First-principles data

Crystal; Space group; System; Method; Remark; Result
a-SiC:H with 42 at.% H (modeled as Si₄₀C₄₄H₆₀); -; reaction Si-Si + H2O → Si-OH + H-Si of one molecule with one Si-Si bond, at one 2.39 Å bond picked for a low transition state, with the attacked Si bonded to 2 C and 2 Si, and the leaving Si to 1 H, 2 C and 1 Si at angles of 98°, 116° and 116° to the bond; transition-state theory on r²SCAN+rVV10; "not checked against measurements; the glass is a bond-switching model; no tunnelling or back reaction"; "log10 of the prefactor in s⁻¹ (including the zero-point term, 25 °C) 12.5; log10 of the rate constant in s⁻¹ (once the molecule is beside the bond, 400 °C) 0.2; log10 of the rate per bond in s⁻¹ (in equilibrium with the gas at 1 bar, 400 °C) -4.9; log10 of the prefactor in s⁻¹ (including the zero-point term, 400 °C) 11.5; log10 of the rate constant in s⁻¹ (once the molecule is beside the bond, 900 °C) 4.6; log10 of the rate per bond in s⁻¹ (in equilibrium with the gas at 1 bar, 900 °C) -0.7"
gas-phase reaction SiH2Br2 → SiHBr2 + H; -; -; a collision-limit estimate on ωB97M(2)//PBE0-D3(BJ) with Lindemann falloff; not checked against measurements; log10 of an upper bound on the rate constant in s⁻¹ (300 °C, in 100 Pa of N2) -19.4
gaseous CH2NCCH; -; 10 Pa mixed with 100 Pa of N₂; unimolecular rate theory on PBE0-D3(BJ); "the same calculation in ωB97M-V missed its lab check on main-group rates; faster routes may be missing"; "log10 of an upper bound on the total one-step unimolecular decomposition rate in s⁻¹ (100 °C) -39.4; log10 of an upper bound on the total one-step unimolecular decomposition rate in s⁻¹ (200 °C) -27.5; log10 of an upper bound on the total one-step unimolecular decomposition rate in s⁻¹ (300 °C) -19.8; log10 of an upper bound on the total one-step unimolecular decomposition rate in s⁻¹ (400 °C) -14.4"
H2 adsorbed on bare InP(110); -; coverage 0.68 per nm², intact; ωB97M-V//r²SCAN+rVV10; the same calculation in r2SCAN+rVV10 missed its lab check; adsorption energy (negative if bound) -0.12 eV
alpha-Si3N4; P31c; Ta on Si's site, on the 6c site with 4 N neighbours at a mean 1.74 Å; r²SCAN with HSE06 band edges; "spin-orbit coupling matters here, and is left out; less sure for a partly filled d or f shell; the host's gap may be too narrow; this method missed its lab check"; "transition level above valence band (+1/0) 3.59 eV; transition level below conduction band (+1/0) 2.54 eV; transition level above valence band (0/-1) 4.57 eV; transition level below conduction band (0/-1) 1.56 eV"
the reaction AlBr3* → AlBr2* + Br* on Al-terminated γ-TiAl(110); -; -; rev-vdW-DF2; this method puts whole depositions too far uphill; reaction energy (each species adsorbed separately) 0.03 eV
Pca2₁ ZrO₂ with 6.25% Si on the cation sites; -; biaxially strained (-1%) (001) film, single Zr₃₀Si₂O₆₄ SQS, coherent polarization reversal by exchange of the polar and nonpolar spacer layers; DFT-LDA; "the same calculation in r2SCAN+rVV10 missed its lab check; real films switch at far lower fields"; "intrinsic coercive field from the path's steepest slope (forward) 7.6 MV/cm; intrinsic coercive field from the path's steepest slope (backward) 8.0 MV/cm"
amorphous HfO2 with 6.7 OH per nm²; -; "reaction O-[C3H9Si]* + Hf(NMe2)4 → O-Hf(NMe2)3* + [C3H9Si]NMe2 (Hf(NMe2)4 = tetrakis(dimethylamido)hafnium) at a full inhibitor layer of hexamethyldisilazane (bound by SiMe3(NHSiMe3) + H* → SiC3H9* + SiC3H11N; 2.5 per nm²), 1.19 nm² cell"; r²SCAN+rVV10; "an unconfirmed saddle; one patch of a glass that a learned potential made; other bonds change too"; "Bader charge of the reacting O atom at the transition state -1.54 e; Bader charge of the reacting Si atom at the transition state 2.95 e; Bader charge of the reacting Hf atom at the transition state 2.47 e; Bader charge of the reacting N atom at the transition state -1.28 e"
clean Pt(111); -; one impact of a neutral 6.8 eV Xe atom, target at 0 K, bombarded at 45° to the normal, line of incidence 0.44 and 1.89 Å from two Pt atoms in the top surface plane, when the incident particle experiences the largest force; RPBE on r²SCAN geometries; "not checked against measurements; one trajectory, not a mean"; potential energy (relative to the slab at rest and the projectile far away) 3.71 eV
unpassivated clean AlN(112̄0) surface; -; reaction In (adatom) + Al (top layer) → In (top layer) + Al (adatom) (an adatom's exchange into the top layer), slab model with a 1.07 nm² lateral cell; HSE06-D3(BJ)//r²SCAN+rVV10; not checked against measurements; "reaction energy 3.25 eV; reaction energy (to the product, at the best site found) 2.84 eV"
gas-phase reaction Al(N(CH3)2)2(iPr-amd) → Al(N(CH3)2)(iPr-amd) + N(CH3)2; -; iPr-amd: N,N'-diisopropylacetamidinate; ωB97M-V//PBE0-D3(BJ); not checked against measurements; reaction enthalpy at 298 K 409.9 kJ/mol
SiN adsorbed on the Ir (211) facet; -; -; rev-vdW-DF2; this method missed its lab check; formation energy (against NH3(g), SiH4(g) and H2(g)) -1.67 eV
gas-phase dissociation Cu(acac)(CNMe)⁺ → Cu(CNMe)⁺ + acac; -; CNMe: methyl isocyanide, acac: acetylacetonato; ωB97M-V//ωB97X-D3(BJ); "not checked against measurements; the double hybrid and the other functionals disagree"; dissociation energy at 0 K 2.86 eV
N dangling bond (backed by two Si) near the interface of Si₂N₂O on Si(001); -; 4.7 Å into the amorphous Si2N2O from interface 2, total charge 0, reaction: N-H + H′2 → N-H′ + HH′; r²SCAN+rVV10 + transition-state theory with a kT/h prefactor; "one path at one site in one model; not checked against measurements"; "log10 of the zero-point-corrected forward rate per second (at 125 °C) -20.4; log10 of the zero-point-corrected forward rate per second (at 400 °C) -6.6; log10 of the zero-point-corrected reverse rate per second (at 125 °C) -20.4; log10 of the zero-point-corrected reverse rate per second (at 400 °C) -6.5"
surface reaction C₂H₂(ad) → 2 CH(ad) on the Si-terminated (011) face of PtSi (lattice constants b < a < c); -; -; rev-vdW-DF2; "this method missed its lab check; the surface itself rearranges"; "activation barrier from the adsorbed reactant 2.78 eV; energy of the transition state relative to the gas-phase reactant 0.49 eV"
amorphous In-Ga-Zn oxide (In:Ga:Zn = 4:2:3); -; "O atom (bonded to 2 In and 2 Zn; 3.02 Å from the defect) at an O vacancy (charge +2; the missing O was bonded to 1 In, 1 Ga and 1 Zn; nearest metals Zn at 2.1 Å, Ga at 2.4 Å, In at 2.5 Å, In at 3.0 Å and Zn at 3.0 Å)"; LAK on r²SCAN geometries; "such values missed their lab check; a learned potential made the glass; the sign means little, as η is near 1"; quadrupole coupling C_Q of ¹⁷O 2.21 MHz
OSG network (SiCOH) of composition Si₃₀C₁₀O₅₅H₃₀ with a third as many CH3 groups as silicon atoms; -; reaction Si-CH3 + H2O → Si-OH + CH4 of one molecule with one Si-CH3 bond, attack on Si bonded to 3 O and 1 C, cleaving one 1.83 Å bond to C that carries 3 H and 1 Si, at 109°, 111° and 113° to that bond, site chosen for low TS energy; rev-vdW-DF2 on r²SCAN+rVV10 geometries; "barely checked against measurements; the glass is a bond-switching model; probably about 0.2 eV too low, to judge by coupled cluster on molecules"; "transition-state energy (relative to the free gas and the empty glass) 1.38 eV; activation barrier (from the molecule's lowest state beside the bond) 1.66 eV"
freestanding (011)-oriented ZrO₂ thin film 8 cation layers thick, cut from the ferroelectric orthorhombic Pca2_1 phase; -; polar axis: c, cell area: 38 Å², adsorbed H₂O: 3 per face, H⁺ moved from positive to negative face: 1; LDA on r²SCAN+rVV10 geometries; "not checked against measurements; rough, as the bare film leaves this phase"; energy change from the bare film (per cell, taking up H2O, negative if favorable) -9.085 eV
perovskite CaTiO3 with 4 Zr for Ti in 8 formula units; -; one quasi-random cell, stress-free, space group P1, pseudocubic axes a ≤ b ≤ c; PBEsol on r²SCAN+rVV10 geometries; this method missed its lab check; "optical permittivity along a 5.14; optical permittivity along b 5.21; optical permittivity along c 5.20"
reaction Al(acac)* → Al* + acac* on Al-terminated θ-CuAl2(001) precovered with 10.9 O per nm²; -; 1.46 nm² cell, acac: acetylacetonate; optB88-vdW//rev-vdW-DF2; "the same calculation in rev-vdW-DF2 missed its lab check on clean surfaces' barriers; the layer has a lower arrangement that the search missed; the saddle has no imaginary mode on a rigid slab; the surface itself rearranges; counts from the reactant's rearranged layer; the top may be too high, as its layer is in a higher form than the reactant's; may include a further rebuilding of the surface; the barrier may be too low, as DFT didn't follow the whole path"; energy of the transition state less that on the clean surface, both relative to the gas 0.94 eV
reaction SiCH3* + H* → CH4* + Si* on Si-terminated C54-TiSi2(111); -; -; harmonic transition-state theory on optB88-vdW//rev-vdW-DF2; "the same calculation in rev-vdW-DF2 missed its lab check on barriers; the surface itself rearranges"; log10 of the backward rate constant in s⁻¹ (300 °C, per site at unit coverages) -7.2
4H-SiC; P63mc; O on C's site, in its lowest form at each charge; HSE06 hybrid DFT; not checked against measurements; "change in formation energy at a hydrostatic volume change of -1.5% (charge 0) 52 meV; change in formation energy at a hydrostatic volume change of +1.5% (charge 0) -56 meV; change in formation energy at -2% biaxial strain in the (001) plane (charge 0) -8 meV; change in formation energy at +2% biaxial strain in the (001) plane (charge 0) -115 meV; change in formation energy at -1% strain under uniaxial stress along [100] in the most favourable orientation (charge 0) -129 meV; change in formation energy at +1% strain under uniaxial stress along [100] in the most favourable orientation (charge 0) -85 meV"
MoP; P6̄m2; freestanding 0.8 nm (0001) film, 5 atomic layers thick, Mo-terminated top and bottom, top side covered with 5.5 ordered H adatoms per nm²; PBEsol on rescaled r²SCAN geometries; functionals differ widely on its moments; largest atomic magnetic moment 0.00 μB
gaseous HfBr2⁻; -; doublet, anion of: hafnium dibromide; ωB97X-D3(BJ); -; "Hf-Br distance (center to ligand) 2.551 Å; Br-Hf-Br angle 180 degrees"
fluorinated rutile SnO₂(110) surface with F coverage of 9.3 nm⁻²; -; ligand transfer F* + AlCl(CH3)2 → CH3* + AlFCl(CH3), which hands CH3 to a top Sn atom (originally bonded to 5 O and 1 F), periodic surface cell, 1.29 nm² in area; rev-vdW-DF2//r²SCAN+rVV10; "r2SCAN+rVV10 missed its lab check on barriers; a barrierless path may exist; a higher saddle may lie on the way; a lower path may exist; its electronic state is in doubt; much of the barrier may be the way back from a partly reacted state; other bonds change too; sensitive to the slab's thickness; the path was followed in a higher electronic state"; activation barrier (from the start of the path) 2.08 eV
gas-phase dissociative ionization e⁻ + ZnEt(OH) → ZnEt⁺ + OH + 2 e⁻; -; -; ωB97M-V//ωB97X-D3(BJ); not checked against measurements; thermochemical threshold energy at 0 K 11.29 eV
the gas-phase addition WO2Cl2 + CH3OH → WO(CH3O)(OH)Cl2; -; -; ωB97M-V//ωB97X-D3(BJ); not checked against measurements; "reaction enthalpy at 298 K -69.1 kJ/mol; Gibbs energy of reaction at 100 °C and 1 bar -8.4 kJ/mol; Gibbs energy of reaction at 200 °C and 1 bar 8.3 kJ/mol; Gibbs energy of reaction at 300 °C and 1 bar 24.7 kJ/mol; Gibbs energy of reaction at 400 °C and 1 bar 40.9 kJ/mol"
a Ge dangling bond (backed by three Ge) with added F near the interface of HfO2 on Ge(001); -; 0.6 Å into the Ge from interface 2, the lower (001) face of Ge against HfO2; HSE06 hybrid DFT; "one site in one model; shallow levels aren't counted; a lower structure may be missing; the passivant also bonds to other atoms"; stable charge across the gap of Ge 0.00 e
InAs; F4̄3m; vacancy on the As sublattice at the (111) intrinsic SF, +1 charge state, referenced to the corresponding bulk site on the energetically favored side of the polar fault; PBEsol on rescaled r²SCAN geometries (VASP); "not checked against measurements; uncertain by about 0.005 eV from the potential step across the fault"; "site energy (0.4 Å from the fault's middle towards the anion face, in hexagonal stacking) -0.029 eV; site energy (3.1 Å from the fault's middle towards the cation face, in hexagonal stacking) -0.034 eV"
gaseous Mo(CO)(NH3); -; name: ammine(carbonyl)molybdenum; ωB97M-V//ωB97X-D3(BJ); -; ground-state spin multiplicity 5
a shorted capacitor of polar (Pca21) Hf0.5Zr0.5O2 (111) between Ni(111) electrodes; -; 6 cation planes thick, ordered alloy, fcc Ni strained to fit the film, abrupt single-domain model, polarization counted from cubic fluorite; PBEsol with a finer k-mesh on r²SCAN+rVV10 geometries; "the same calculation in r2SCAN+rVV10 missed its lab check; includes any change in the interface's bonding"; change in the electron barrier on polarization switching (pointing away from the electrode minus toward it) -0.05 eV
TiC; Fm3̄m; (311) cleavage, cut between atomic planes 0.65 Å apart, with C outermost on one side and Ti on the other, reconstructed in a cell of 5.30 × 6.12 Å at 107°; r²SCAN+rVV10 on r²SCAN geometries; "not checked against measurements; may depend on the slab's thickness; r2SCAN probably overstates the clean faces' magnetism"; relaxed work of separation (both faces together, for the lowest structure found in r2SCAN) 6.05 J/m²